[PET-OMAD-S (machine-learned potential)] Ba2Ir2BGe2(010) [C2/m], 10.7 Å thin film: E_surf = 1.14 J/m²